Calculated properties

iron diantimonide [I4/mcm, tetragonal], neutral Sb-on-Fe antisite (SbFe), Fe-rich limit, 24-atom supercell | PBEsol | formation energy E_f: 2.05 eV
MgZnO2 [R-3m], neutral O vacancy, under -3% of biaxial strain in the (0001) plane ({111} on the underlying cubic axes), 28-atom cell, from the pure elements | RPBE (remark: doubtful: it includes the strain energy of another functional's geometry) | formation energy E_f: 4.41 eV
ZnCoO3 [R-3, rhombohedral], neutral vacancy on the Co sublattice (VCo), 40-atom cell, chemical potentials of the pure elements | SCAN (remark: doubtful: it includes the strain energy of another functional's geometry) | formation energy E_f: 6.96 eV
Sn9Si [Cm, monoclinic], neutral vacancy on the Sn sublattice (VSn) (site 5 of 9), Sn-rich limit, 30-atom supercell | PBEsol | formation energy E_f: 1.58 eV
AlNiNa2F7 [Imma, orthorhombic], neutral interstitial Li atom (Li(i)), 44-atom cell, chemical potentials of the pure elements | PBEsol | formation energy E_f: -0.69 eV
Ru [Fm-3m], neutral C interstitial, 27-atom cell, from the pure elements | PBEsol (remark: doubtful: it includes the strain energy of another functional's geometry) | formation energy E_f: -0.16 eV
AuLi3 [Fm-3m, cubic], neutral vacancy on the Li sublattice (VLi) (next to 8 Li), Au-rich limit, 32-atom supercell | MACE-MPA-0 (machine-learned potential) | formation energy E_f: -0.14 eV
In2CuAgS4 [I-4, tetragonal], neutral vacancy on the Ag sublattice (VAg), 32-atom cell, chemical potentials of the pure elements | PBE | formation energy E_f: 0.75 eV
Zn2SeTe [P3m1, trigonal], neutral vacancy on the Zn sublattice (VZn) (next to 1 Se and 3 Te), +3% biaxial (0001) strain, 36-atom supercell, elemental reference states | WC (remark: doubtful: it includes the strain energy of another functional's geometry) | formation energy E_f: 2.19 eV
PbFCl [Pmmn], neutral F interstitial, under -2% of biaxial strain in the (100) plane, 24-atom cell, from the pure elements | LDA (remark: doubtful: it includes the strain energy of another functional's geometry) | formation energy E_f: -0.34 eV
GeSb2Se4 [R3m, rhombohedral], neutral Se-on-Ge antisite (SeGe), 28-atom cell, chemical potentials of the pure elements | SevenNet-l3i5 (machine-learned potential) (remark: doubtful: it includes the strain energy of another functional's geometry) | formation energy E_f: 1.30 eV
selenium [P3_121, trigonal], neutral interstitial O atom (O(i)), 27-atom cell, chemical potentials of the pure elements | PBE+D3(BJ) | formation energy E_f: 0.02 eV
PbSiGe2 [P3m1, trigonal], neutral vacancy on the Pb sublattice (VPb) (next to 3 Ge and 1 Si), 32-atom cell, chemical potentials of the pure elements | PBE (remark: doubtful: it includes the strain energy of another functional's geometry) | formation energy E_f: -0.43 eV
sillimanite (Al2SiO5) [Pnma], neutral Si vacancy, 32-atom cell, from the pure elements | revPBE (remark: doubtful: it includes the strain energy of another functional's geometry) | formation energy E_f: 13.84 eV
cubic barium zirconate [Pm-3m, cubic], neutral vacancy on the Ba sublattice (VBa), 35-atom cell, chemical potentials of the pure elements | PBEsol | formation energy E_f: 8.66 eV
zinc metasilicate [R32, rhombohedral], neutral vacancy on the Zn sublattice (VZn), 40-atom cell, chemical potentials of the pure elements | PBEsol+D3 (remark: doubtful: it includes the strain energy of another functional's geometry) | formation energy E_f: 5.31 eV
GeSi7 [I-42m, tetragonal], neutral vacancy on the Si sublattice (VSi) (site 1 of 3), Ge-rich limit, 32-atom supercell | r²SCAN | formation energy E_f: 3.87 eV
rock-salt InN [Fm-3m], neutral N vacancy, 32-atom cell, In-rich | PBE | formation energy E_f: 1.55 eV
HfSiC2 [Cmc2_1, orthorhombic], neutral vacancy on the Si sublattice (VSi), biaxially strained by +1.5% in the (10-10) plane (ordered-cell indices), supercell of 32 atoms, chemical potentials of the pure elements | SevenNet-l3i5+D3(BJ) (machine-learned potential) (remark: doubtful: the cells may differ in a second way, such as a distortion that only some of them made, so their differences needn't come from the stated change) | formation energy E_f: 3.07 eV
GaInSeTe, neutral Se-on-Te antisite (SeTe) in a sheet, 36-atom cell, chemical potentials of the pure elements | PET-OMAD-S (machine-learned potential) | formation energy E_f: -0.62 eV
Al2In3As5 [R3m, rhombohedral], neutral In-on-Al antisite (InAl) (site 1 of 2), 40-atom cell, chemical potentials of the pure elements | PBEsol | formation energy E_f: 0.37 eV
L12 MnNi3 [Pm-3m], neutral C interstitial, 32-atom cell, Ni-rich | PET-OMat-S (machine-learned potential) | formation energy E_f: 0.17 eV
Pb2SSe [R-3m], neutral Se vacancy, 28-atom cell, from the pure elements | LDA (remark: doubtful) | formation energy E_f: 2.25 eV
GeSi2N4 [Cc, monoclinic], neutral vacancy on the Si sublattice (VSi) (site 1 of 2), 28-atom cell, chemical potentials of the pure elements | PBEsol | formation energy E_f: 10.66 eV
Sn3Ge3N8 [Pm], neutral Ge vacancy (site 1 of 3), 28-atom cell, from the pure elements | PBEsol | formation energy E_f: 8.87 eV
Ge4STe3 [Cm, monoclinic], neutral interstitial H atom (H(i)), 32-atom cell, chemical potentials of the pure elements | r²SCAN | formation energy E_f: 0.98 eV
ZnNa2Br4 [Pnma, orthorhombic], neutral vacancy on the Na sublattice (VNa) (site 2 of 2), 28-atom cell, chemical potentials of the pure elements | PBEsol | formation energy E_f: 4.37 eV
chalcopyrite ZnGeP2 [I-42d], neutral P-on-Ge antisite, 32-atom cell, from the pure elements | PBEsol | formation energy E_f: 1.26 eV
ZnHgS2 [R3m, rhombohedral], neutral vacancy on the Hg sublattice (VHg) (site 1 of 2), 32-atom cell, chemical potentials of the pure elements | MACE-MPA-0 (machine-learned potential) | formation energy E_f: 1.48 eV
In2TeSe [R3m, rhombohedral], neutral vacancy on the Te sublattice (VTe), 28-atom cell, chemical potentials of the pure elements | r2SCAN+D3(BJ) | formation energy E_f: 1.82 eV
ReSTe [I-4m2, tetragonal], neutral vacancy on the Te sublattice (VTe), 24-atom cell, chemical potentials of the pure elements | SevenNet-0+D3(BJ) (machine-learned potential) | formation energy E_f: 1.78 eV
GaIn2Sc2N5 [R3m, rhombohedral], neutral interstitial O atom (O(i)), 30-atom cell, chemical potentials of the pure elements | LDA | formation energy E_f: -0.29 eV